Q: What does r²SCAN give for InAuMg (F4̄3m)?
A: The E_form is -0.47 eV/atom.